Simulation summary

Formula & Symmetry & Case & Functional & Result \\
\hline
Ti$_{2}$MoNbRu$_{4}$ & Pmmm & (100) plane strained biaxially by -1.2% & DFT-PBE & longest distance from Nb to its first shell of neighbours 3.213 Å; strain normal to the (100) plane 1.101 % \\
TiNb2TaC4 & P2/m & +1.5% uniaxial strain along [100] & DFT-r2SCAN & longest distance from Nb to its first shell of neighbours 2.259 Å; mean transverse strain -0.338 % \\
ordered Ta$_{0.5}$Nb$_{0.5}$O$_{2}$ & Cmmm & at p = 2.5 GPa & DFT-PBEsol & longest distance from Nb to its first shell of neighbours 2.067 Å; change in volume -0.933 % \\
NbReS2Te2 & Pmn21 & +1.2% biaxial strain in the (001) plane & r²SCAN+D3(BJ) & longest distance from Nb to its first shell of neighbours 2.886 Å; strain normal to the (001) plane -1.136 % \\
aluminum orthoniobate (AlNbO$_{4}$) & Cmmm & uniaxially strained by +1% along [001] & DFT (LDA) & longest distance from Nb to its first shell of neighbours 1.978 Å; mean transverse strain -0.317 % \\
NbW$_{3}$S$_{3}$Se$_{5}$ & Pm & (001) plane strained biaxially by +2.4% & PBE+D3(BJ) & longest distance from Nb to its first shell of neighbours 2.604 Å; strain normal to the (001) plane -0.764 % \\
HfTi$_{2}$NbN$_{4}$ & Pmm2 & at p = 4.5 GPa & DFT-PBE & longest distance from Nb to its first shell of neighbours 2.262 Å; change in volume -1.584 % \\
NbMo & Cmmm & - & DFT-PBE & longest distance from Nb to its first shell of neighbours 2.811 Å \\
TaNbW$_{2}$O$_{8}$ & Pm & uniaxially strained by +2% along [001] & DFT-r2SCAN & longest distance from Nb to its first shell of neighbours 2.078 Å; mean transverse strain -0.818 % \\
TiNbSi$_{4}$ & F222 & uniaxially strained by +0.75% along [001] & DFT-PBEsol & longest distance from Nb to its first shell of neighbours 2.789 Å; mean transverse strain -0.132 % \\
TaNb$_{3}$C$_{2}$N$_{2}$ & C2/m & (100) plane strained biaxially by +4.5% & DFT-PBE & longest distance from Nb to its first shell of neighbours 2.328 Å; strain normal to the (100) plane -3.548 % \\
NbWAs2P2 & Cm, No. 8 & -1.5% uniaxial strain along [001] & DFT-r2SCAN & longest distance from Nb to its first shell of neighbours 3.347 Å; mean transverse strain 0.504 % \\
ZrNbTi$_{2}$Si$_{4}$ & Pmm2 & - & DFT-PBEsol & longest distance from Nb to its first shell of neighbours 2.905 Å \\
ordered Ta$_{0.25}$Nb$_{0.75}$C & Pmmm & uniaxially strained by -1.5% along [001] & DFT-r2SCAN & longest distance from Nb to its first shell of neighbours 2.245 Å; mean transverse strain 0.384 % \\
NbCoAl & Amm2 & - & DFT-PBEsol & longest distance from Nb to its first shell of neighbours 3.256 Å \\
Ta$_{2}$NbSi$_{6}$ & C222 & (001) plane strained biaxially by -1% & DFT-PBEsol & longest distance from Nb to its first shell of neighbours 2.780 Å; strain normal to the (001) plane 0.358 % \\
yttrium orthoniobate (YNbO$_{4}$) & P2$_{1}$/c & (100) plane strained biaxially by -1.5% & DFT-PBEsol & longest distance from Nb to its first shell of neighbours 2.018 Å; strain normal to the (100) plane 1.310 % \\
HfZrTa$_{3}$NbC$_{6}$ & Cm & uniaxially strained by +2.25% along [001] & DFT-r2SCAN & longest distance from Nb to its first shell of neighbours 2.318 Å; mean transverse strain -0.475 % \\
Pb2BiNbO6 & Amm2 & +2% uniaxial strain along [001] & DFT-PBE & longest distance from Nb to its first shell of neighbours 1.921 Å; mean transverse strain -0.298 % \\
NbWMo$_{2}$S$_{8}$ & Imm2 & (010) plane strained biaxially by +3% & PBE+D3(BJ) & longest distance from Nb to its first shell of neighbours 2.477 Å; strain normal to the (010) plane -0.759 % \\
CaTaNb$_{2}$O$_{6}$ & Amm2 & (100) plane strained biaxially by -4.5% & DFT-PBEsol & longest distance from Nb to its first shell of neighbours 2.128 Å; strain normal to the (100) plane 3.595 % \\
Nb$_{2}$W$_{5}$ & C2/m & uniaxially strained by -1% along [100] & DFT-PBEsol & longest distance from Nb to its first shell of neighbours 2.772 Å; mean transverse strain 0.323 % \\
Ta$_{5}$NbN$_{6}$ & Cm & uniaxially strained by +2% along [100] & DFT-PBEsol & longest distance from Nb to its first shell of neighbours 2.181 Å; mean transverse strain -0.497 % \\
Y$_{2}$TaNbO$_{8}$ & C2 & uniaxially strained by +2.4% along [100] & DFT-PBEsol & longest distance from Nb to its first shell of neighbours 1.920 Å; mean transverse strain -0.809 % \\
Ti$_{2}$TaNbN$_{4}$ & P2/m & at p = 12 GPa & DFT-PBE & longest distance from Nb to its first shell of neighbours 2.186 Å; change in volume -3.667 % \\
NbMo3C2N2 & Pm & -1.6% biaxial strain in the (010) plane & DFT-r2SCAN & longest distance from Nb to its first shell of neighbours 2.218 Å; strain normal to the (010) plane 1.134 % \\
ZrNbCrN3 & Imm2 & -2.25% biaxial strain in the (001) plane & DFT-PBEsol & longest distance from Nb to its first shell of neighbours 2.268 Å; strain normal to the (001) plane 1.999 % \\
KCu2NbSe4 & Ama2 & -1.6% biaxial strain in the (001) plane & DFT-PBE & longest distance from Nb to its first shell of neighbours 2.472 Å; strain normal to the (001) plane 0.475 % \\
TaNb$_{2}$V$_{3}$N$_{6}$ & Pm & uniaxially strained by -3% along [010] & DFT-PBEsol & longest distance from Nb to its first shell of neighbours 2.237 Å; mean transverse strain 0.650 % \\
ZrTiNb$_{4}$N$_{6}$ & C2 & (001) plane strained biaxially by -0.8% & DFT-r2SCAN & longest distance from Nb to its first shell of neighbours 2.301 Å; strain normal to the (001) plane 0.828 % \\
m-lanthanum orthoniobate & - & (010) plane strained biaxially by +0.5% & DFT-PBEsol & longest distance from Nb to its first shell of neighbours 1.928 Å; strain normal to the (010) plane -0.445 % \\
Nb3VCN3 & Pmm2 & -1% uniaxial strain along [010] & DFT-PBE & longest distance from Nb to its first shell of neighbours 2.271 Å; mean transverse strain 0.233 % \\